DFT results

DFT (PBE) run on AlZn (space group P-6m2) (remark: doubtful: the result may have an error that comes from the set-up or the analysis; without LO-TO splitting) finished: highest zone-center phonon = 199 cm-1
r²SCAN+rVV10 run on barium lanthanum silver oxide Ba2LaAg3O6 (space group P4/mmm) (remark: doubtful) finished: density of states within about 0.4 eV of the Fermi level = 0.110 states/eV per atom
DFT (PBE) run on WTeMo2O12 (space group I4mm), +3% biaxial strain in the (001) plane, other dimensions held finished: electron effective mass = 0.36 m_e
rev-vdW-DF2 run on CrGaS2I2 (space group Pmm2) finished: magnetic moment = 0.50 μB/atom
PET-OMAD-S (machine-learned potential) run on LiSbTe2 (space group R-3m), (0001) plane strained biaxially by -1% finished: energy relative to the unstrained cell = 1.204 meV/atom, mean in-plane stress, positive in tension = -0.708 GPa
CHGNet 0.3.0+D3(BJ) (machine-learned potential) run on lead zirconium oxide PbZrO3 (space group Amm2), (001) plane strained biaxially by +1.6% finished: energy relative to the unstrained cell = 4.581 meV/atom, mean in-plane stress, positive in tension = 3.158 GPa
DFT-LDA run on SnSSe, freestanding sheet (remark: doubtful) finished: electron affinity = 5.55 eV
DFT (PBEsol) run on MgZnGe2O6 (space group R3), [11-20] axis strained uniaxially by -1.6% finished: lattice constant c = 13.89 Å, density = 5.589 g/cm³, mean distance to the nearest neighbour = 1.901 Å, shortest distance from Ge to its first shell of neighbours = 1.863 Å, longest distance from Ge to its first shell of neighbours = 1.971 Å, mean transverse strain = 0.485 %
HSE03 run on WSTe (space group P-3m1) finished: calculated band gap = 0.50 eV
GFN1-xTB (tight binding) run on Ti4NbN5 (space group C2/m) finished: lowest optical phonon at the zone centre (negative if imaginary) = 119.2 cm⁻¹
PBE+D3(BJ) run on Bi2Sb2Se3Te3 (space group R3m), (0001) plane strained biaxially by -2% finished: calculated band gap = 0.26 eV
PBE0@PBE run on magnesium hafnium oxide MgHf2O5 (space group Cmcm) finished: calculated smallest direct gap = 7.301 eV
MACE-MPA-0 (machine-learned potential) run on aluminum tantalum oxide AlTaO4 (space group Cmc21), (001) plane strained biaxially by +2.25% finished: energy relative to the unstrained cell = 11.04 meV/atom, mean in-plane stress, positive in tension = 6.397 GPa
PET-OMat-S (machine-learned potential) run on FeSb (space group Cmcm) finished: volume = 17.5 Å³/atom
DFT (PBEsol) run on TiSi2NbC4 (space group P3m1), (0001) plane strained biaxially by -1.6% finished: lattice constant a = 3.128 Å, lattice constant c = 10.94 Å, density = 4.389 g/cm³, mean distance to the nearest neighbour = 1.926 Å, shortest distance from Nb to its first shell of neighbours = 2.035 Å, longest distance from Nb to its first shell of neighbours = 2.136 Å
DFT (PBE) run on lutetium yttrium tantalum oxide LuYTa2O8 (space group P2), in the LuScTa2O8 lattice finished: mean distance to the nearest neighbour = 1.966 Å, mean distance from the Y site to its 6 nearest neighbours = 2.256 Å